Simulation summary

HISS gives an O vacancy with added F near the interface of amorphous Al2O3 on amorphous SiO2 (2.1 Å into the amorphous Al2O3 from interface 1) (remark: one site in one model; not checked against measurements) a binding energy Eb referenced to an isolated F atom, positive for a bound state, with the defect charge unchanged at +1 of 7.30 eV and a binding energy Eb referenced to an isolated F atom, positive for a bound state, with the defect charge unchanged at 0 of 5.70 eV.
r2SCAN gives an F-decorated regular Ge-Ge bond near the GeO2/Ge(001) interface (1.1 Å from interface 1 on the Ge side) (remark: one site in one model; not checked against measurements) a binding energy Eb referenced to an isolated F atom, positive for a bound state, with the defect charge unchanged at 0 of 3.19 eV, an E_bind (isolated F atom reference, EF = E_VBM(Ge), > 0 if bound) of 3.46 eV, a binding energy Eb with respect to a free F atom (EF at Ge mid-gap, Eb > 0 if bound) of 3.43 eV and a binding energy relative to an isolated F atom with the Fermi level at the Ge conduction band minimum (positive = bound) of 3.57 eV.
HISS gives an interfacial N dangling bond backed by two Ga and one Al, with F added, in SiO2 on the polar faces of Al0.25Ga0.75N (at a depth of 1.1 Å in Al0.25Ga0.75N, measured from interface 2 between its N face (000-1) and SiO2) (remark: one site in one model; the site was built around H, so may be tight; a lower structure may be missing; not checked against measurements) a binding energy Eb referenced to an isolated F atom, positive for a bound state, with the defect charge unchanged at 0 of 2.05 eV, a binding energy with respect to free atomic fluorine (positive if favorable) for a Fermi level at the Al0.25Ga0.75N valence band edge of 2.05 eV and a F removal energy referenced to the free atom at EF = (Ec + Ev)/2 of Al0.25Ga0.75N (positive if bound) of 1.95 eV.
r2SCAN gives a Si dangling bond with C, C, N back bonds plus an extra F, near the interface of nitrided SiO2 and 4H-SiC(11-20) (depth 0.7 Å in 4H-SiC, interface 1) (remark: one site in one model; the site was built around H, so may be tight; a lower structure may be missing; not checked against measurements) a binding energy Eb referenced to an isolated F atom, positive for a bound state, with the defect charge unchanged at 0 of 6.75 eV, a binding energy with respect to free atomic fluorine (positive when bound) for EF at the valence band edge of 4H-SiC of 5.84 eV, a F removal energy referenced to the free atom at EF = (Ec + Ev)/2 of 4H-SiC (positive if bound) of 6.75 eV and a fluorine binding energy referenced to the isolated atom in the n-type limit (Fermi energy at the CBM of 4H-SiC, positive if favorable) of 6.51 eV.
HISS gives nitrogen substituting for oxygen together with added fluorine near the amorphous SiO2/amorphous InGaZnO4 interface (distance from interface 1 into the amorphous InGaZnO4: 3.0 Å) (remark: one site in one model; includes a wider rearrangement of the stack; not checked against measurements) a binding energy Eb referenced to an isolated F atom, positive for a bound state, with the defect charge unchanged at 0 of 3.32 eV.